Within GGA-PBEsol, ordered Cd0.2Hg0.8S0.2Se0.8 (I-4m2, No. 119) is found to have a volume per atom of 28.0 A^3/atom.

Within HISS, the point defect Al_Sn in a sheet of SnAt2 (1-in-12 replacement) is found to have a calculated widest band gap in the vicinity of the Fermi level of 1.133 eV, a calculated gap between the highest occupied and lowest unoccupied levels of 1.052 eV, a total spin magnetic moment of the cell of 1 μB and a largest on-site spin moment of 0.431 μB.

Within GGA-PBEsol, Pb substituting for In (9-fold site) in AgIn5 (I4/mcm) (1 in 20) is found to have a density of states N(E) averaged over approximately E_F ± 0.4 eV of 0.419 states/eV per atom.

a (100)-oriented Y2ScAu2 surface (P4/mbm, No. 127) (film 11.9 angstroms in thickness) was studied in PET-OMAD-S (machine-learned potential), where its specific surface energy equals 1.29 J/m2.

Within HSE, the point defect Mo_Mn in YMnGe (Pnma, No. 62) (1-in-8 replacement) (remark: doubtful: it includes the strain energy of another functional's geometry) is found to have a ΔE_sub of 0.52 eV.

Within r²SCAN+D3(BJ)-ATM, the point defect N_O (1-fold site) in a sheet of CuSO4 (1-in-16 replacement) (remark: not the ground state) is found to have a total spin magnetic moment of the cell of 3 μB and a largest on-site spin moment of 0.633 μB.

Within HSE, CN (Pnnm) is found to have a calculated widest band gap in the vicinity of the Fermi level of 5.373 eV and a calculated gap between the highest occupied and lowest unoccupied levels of 5.373 eV.

The point defect Mo_Al in rhombohedral LaAlO3 (R-3c, No. 167) (1-in-8 replacement) was studied in r²SCAN, where its ΔE_sub equals 4.86 eV.

A substitutional vanadium impurity at the In site in B1 InSe (12.5% V doping) was studied in GGA-PBEsol (remark: doubtful), where its density of states N(E) averaged over approximately E_F ± 0.4 eV equals 0.390 states/eV per atom and its total spin magnetic moment of the cell equals 1.858 μB.

Within r²SCAN, the point defect Hf_Bi in Y2BiO2 (I4/mmm, No. 139) (1-in-5 replacement) is found to have an average distance from the impurity site to the 20 nearest atoms of 3.711 Å and a change in average atomic volume of 4.321 %.

a (100)-oriented TiMn2Ga5 surface (I4/mmm, No. 139) (film 7.6 angstroms in thickness) was studied in r²SCAN (remark: doubtful), where its work function Φ equals 4.37 eV.

The neutral point defect v_As (site 2 of 3) in Sr2Cu3NiAs4 (P-4m2, No. 115) (30-atom supercell, referenced to the pure elements) was studied in HSE (remark: doubtful: it includes the strain energy of another functional's geometry), where its formation energy E_f equals 0.49 eV.